DFT results

WMoS3Se (P3m1), Nb_W defect (site 1 of 2), 16.7% Nb substitution; PBE+D3(BJ); length of lattice vector a: 3.196 Å; lattice constant c: 24.39 Å; mean distance between the dopant and its 6 nearest neighbours: 2.495 Å; relative variation of the volume per atom: 0.392 %
D022-TiGa3 (I4/mmm); PET-OMat-S (machine-learned potential); heat of formation: -0.4 eV/atom
Ta3Nb3C5N (C2); DFT-r2SCAN; D(E) averaged from about 0.4 eV below to about 0.4 eV above E_F: 0.472 states/eV per atom
W2MoSi6 (C222); MACE-MPA-0+D3(BJ) (machine-learned potential); lowest optical-branch frequency at the BZ center (negative for an imaginary mode): 134.7 1/cm
SnGe3Si2N8 (Pm), neutral V_N defect (site 8 of 8), relative to the pure elements, supercell of 28 atoms; DFT-r2SCAN; defect formation enthalpy ΔH_f: 4.6 eV
Y3Al2InN6 (P3m1); SevenNet-0 (machine-learned potential); G_VRH: 28.91 GPa; Hill Young's modulus E_H: 80.10 GPa; elastic constant C11: 166.8 GPa; elastic constant C12: 87.59 GPa; elastic constant C13: 108.0 GPa; elastic constant C33: 119.6 GPa
ScGaN2 (C2/m); DFT-PBE; heat of formation: -0.9 eV/atom
AlB2N3 (Amm2); r²SCAN+rVV10; average volume per atom: 10 Å³/atom
Cs2GeCS (P-6m2); DFT-PBE (remark: doubtful); D(E) averaged from about 0.2 eV below to about 0.2 eV above E_F: 0.610 states/eV per atom
RuAl2 (P-3m1), (10-10) surface, 4.9 Å film; DFT-PBE; D(E) averaged from about 0.2 eV below to about 0.2 eV above E_F: 0.630 states/eV per atom
MoReS3Se (Pmn2_1), nanosheet, 1L; DFT (LDA); D(E) averaged from about 0.2 eV below to about 0.2 eV above E_F: 0.511 states/eV per atom
(11-20) LuThAl6 surface (P-6m2), 9.4 Å thin film; DFT-r2SCAN; WF: 3.8 eV
BiSbAs2O10 (P-1), neutral V_O defect (site 3 of 5), 28-atom host supercell; DFT-PBE; average outward relaxation of the first-neighbor shell around the defect: 0.122 Å; largest displacement of a host atom: 0.344 Å
GaSnTe2 (P4/mmm); DFT-PBEsol; D(E) averaged from about 0.4 eV below to about 0.4 eV above E_F: 0.473 states/eV per atom
ScAlNb2O8 (C222); DFT-HSE06; calculated band gap E_g: 3.2 eV
Ba2ZrPbO6 (P4/mmm); DFT-PBE; CBM effective mass: 0.18 m_e